Within evGW0@r2SCAN, Ag2GeS3 in Cmc21 is found to have a median optical transition energy of 6.242 eV. Within GW (G0W0@HSE06), cubic boron phosphide is found to have a median optical transition energy of 7.232 eV. rock-salt lead selenide in Fm-3m was studied in hybrid DFT (HSE06), where its median optical transition energy equals 3.208 eV. Within hybrid DFT (HSE06), MgAs3P in Pc is found to have a median optical transition energy of 4.796 eV and a mixing energy relative to MgP4 and MgAs4 in the P21/c structure of 22.21 meV per atom. Ta2Nb2SeS11 in Pm was studied in MVS, where its median optical transition energy equals 3.285 eV. Within r2SCAN0, CaF2 in Fm-3m is found to have a median optical transition energy of 15.95 eV. AgAlS2 (silver aluminium sulfide) in P3m1 was studied in DFT (r2SCAN), where its median optical transition energy equals 6.219 eV. MgTeO4 in F-43m was studied in DFT (r2SCAN), where its median optical transition energy equals 9.579 eV. Within TPSS, Ag4B4TeSSe6 in P1 is found to have a median optical transition energy of 4.656 eV. Within DFT-LDA, the point defect Ge_Be in beta-beryllium oxide (1/16 substitution) is found to have a median optical transition energy of 11.84 eV. Within HSEsol+SOC, Ca6Si2NF in Fm-3m is found to have a median optical transition energy of 2.847 eV. Within r2SCAN0, Co3RhAs4P4 in P1 is found to have a median optical transition energy of 4.946 eV. Within DFT (r2SCAN), the point defect O_i^× in SOD-zinc oxide (periodic cell with 24 atoms) is found to have a median optical transition energy of 8.818 eV. Ba4Si3GeN8 in P-4 was studied in hybrid DFT (HSE06), where its median optical transition energy equals 8.577 eV. Within hybrid DFT (HSE06), ZnCuMo2O8 in P-1 (remark: doubtful: the result may have an error that comes from the set-up or the analysis) is found to have a median optical transition energy of 8.054 eV. Within RS-DDH, Mg2GaAl2InO8 in Cm is found to have a median optical transition energy of 13.91 eV. ZnSnO3 (zinc metastannate) in R-3c was studied in DFT (PBEsol), where its median optical transition energy equals 7.976 eV. Within HLE16, RbTl2NbSe4 in I-42m is found to have a median optical transition energy of 4.808 eV. AgLiCdSiS4 in I-4 was studied in GW (G0W0@r2SCAN), where its median optical transition energy equals 7.698 eV. SrZrO3 in Pnma was studied in DFT (PBEsol), where its median optical transition energy equals 8.101 eV. Within hybrid DFT (HSE06), Be4SO3 in Imma is found to have a median optical transition energy of 11.97 eV. Within DFT (PBEsol), galena (lead(II) sulfide) in Fm-3m is found to have a median optical transition energy of 2.645 eV. In5Sb2PS3 in Pmm2 was studied in hybrid DFT (HSE06), where its median optical transition energy equals 4.829 eV and its mixing energy relative to In5Sb3S3 and In5P3S3 in the Pmm2 structure equals 16.02 meV per atom. Bi4SnSiO10 in Cm was studied in hybrid DFT (HSE06), where its median optical transition energy equals 8.108 eV.